compound	space group	method	result
Sc2PdPt2Zn	Ibam	r2SCAN	absorption cross section per particle volume (C_abs/V) for a small sphere immersed in water, 400 to 700 nm 15 μm²/μm³; absorption cross section per particle volume (C_abs/V) for a small sphere immersed in water, 700 to 1350 nm 4.7 μm²/μm³
ScZrMnNi3	R3m	r2SCAN	logarithmic derivative of the magnetic moment with respect to volume 1.08; bulk modulus 141 GPa
Y3Pt7Ga4	C2/m	r2SCAN	density of states at the Fermi level 0.39 per eV per atom
C10H22N4O10	C2	r2SCAN+rVV10	bulk modulus 31 GPa
Fr2AgCl5	I4mm	r2SCAN+rVV10	me* (∥ ab) 4.5 m_e
SrCaZnN2	I4mm	r2SCAN	minimum Zn–N interatomic distance 1.82 Å; minimum Ca–N interatomic distance 2.41 Å; minimum Sr–N interatomic distance 2.50 Å
Zn5Se4S	R3m	r2SCAN	EFG tensor eigenvalue Vzz for S -1.75 ×10²¹ V/m²; asymmetry parameter η of the S EFG tensor 0.00; S quadrupolar coupling magnitude 2.93 MHz; highest zero-field quadrupole resonance frequency of the S nuclei 1.47 MHz
ZnSnF4	P-1	r2SCAN	elastic constant C45 -3.1 GPa; elastic constant C46 -2.7 GPa; elastic constant C56 -6.2 GPa